DFT results

[DFT-r2SCAN] β-Ga2O3:Nb (C2/m, [Nb] = 6.3×10²⁰ cm⁻³, on 1.67% of Ga sites), periodic array of neutral dopants, site beside 6 O, at the undoped r2SCAN lattice, site symmetry m (remark: not checked against measurements): average distance from Nb to its nearest neighbors = 2.061 Å, length of the shortest bond to niobium = 1.971 Å, longest first-neighbour distance around the niobium atom = 2.155 Å, Nb offset from the regular lattice position = 0.05 Å, total magnetization per dopant atom = 1.07 Bohr magnetons, mean radius R1 of the replaced atom's first coordination shell in the dopant-free host = 1.998 Å